{"formula": "cubic SrS(100) grown on trigonal Ge₂Sb₂Te₅(0001)", "xc": "r2SCAN+rVV10 with HSE06 band edges", "valence band lineup (SrS measured from Ge₂Sb₂Te₅) [eV]": -0.873, "conduction band lineup (SrS measured from Ge₂Sb₂Te₅) [eV]": 2.21}
{"formula": "Pnma YScO3(110) on Pnma Sr2Sn(100)", "xc": "r2SCAN+rVV10 with HSE06 band edges", "valence band lineup (YScO₃ measured from Sr₂Sn) [eV]": -3.90, "conduction band lineup (YScO₃ measured from Sr₂Sn) [eV]": 1.88}
{"formula": "orthorhombic GdAlO₃(100) grown on SiO₂(001) (P4₁2₁2)", "xc": "r2SCAN+rVV10 with HSE06 band edges", "remark": "4f levels left out", "valence band lineup (GdAlO₃ measured from SiO₂) [eV]": 1.43, "conduction band lineup (GdAlO₃ measured from SiO₂) [eV]": 0.713}
{"formula": "orthorhombic BaH₂(011) grown on tetragonal MgF₂(110)", "xc": "r2SCAN+rVV10 with HSE06 band edges", "valence band lineup (BaH₂ measured from MgF₂) [eV]": 4.53, "conduction band lineup (BaH₂ measured from MgF₂) [eV]": -1.21}
{"formula": "cubic Lu₂Ti₂O₇(110) grown on cubic RbI(110), fit 2", "xc": "r2SCAN+rVV10 with HSE06 band edges", "valence band lineup (Lu₂Ti₂O₇ measured from RbI) [eV]": -1.05, "conduction band lineup (Lu₂Ti₂O₇ measured from RbI) [eV]": -1.39}
{"formula": "orthorhombic Cu₂ZnSiS₄(010) grown on rhombohedral Bi₂Se₃(0001)", "xc": "r2SCAN+rVV10 with HSE06 band edges", "valence band lineup (Cu₂ZnSiS₄ measured from Bi₂Se₃) [eV]": 0.0382, "conduction band lineup (Cu₂ZnSiS₄ measured from Bi₂Se₃) [eV]": 2.52}
{"formula": "Pnma SrCaSn(100) on P63/mmc LiO(0001)", "xc": "r2SCAN+rVV10 with HSE06 band edges", "valence band lineup (SrCaSn measured from LiO) [eV]": 2.62, "conduction band lineup (SrCaSn measured from LiO) [eV]": -1.12}
{"formula": "tetragonal Li₂CN₂(100) grown on tetragonal SnO₂(110)", "xc": "r2SCAN+rVV10 with HSE06 band edges", "valence band lineup (Li₂CN₂ measured from SnO₂) [eV]": 1.88, "conduction band lineup (Li₂CN₂ measured from SnO₂) [eV]": 3.95}
{"formula": "F-43m CdSe(110) on Pnma LaLuO3(001)", "xc": "r2SCAN+rVV10 with HSE06 band edges", "valence band lineup (CdSe measured from LaLuO₃) [eV]": 0.993, "conduction band lineup (CdSe measured from LaLuO₃) [eV]": -4.17}
{"formula": "cubic Ca₃SnO(100) grown on hexagonal AlN(10-10)", "xc": "r2SCAN+rVV10 with HSE06 band edges", "valence band lineup (Ca₃SnO measured from AlN) [eV]": 3.94, "conduction band lineup (Ca₃SnO measured from AlN) [eV]": -1.46}
{"formula": "cubic InP(100) grown on cubic SrTiO₃(100)", "xc": "r2SCAN+rVV10 with HSE06 band edges", "valence band lineup (InP measured from SrTiO₃) [eV]": 2.63, "conduction band lineup (InP measured from SrTiO₃) [eV]": 0.675}
{"formula": "P42/nmc HfO2(001) on F-43m CdS(100), fit 2", "xc": "r2SCAN+rVV10 with HSE06 band edges", "valence band lineup (HfO₂ measured from CdS) [eV]": -1.86, "conduction band lineup (HfO₂ measured from CdS) [eV]": 2.34}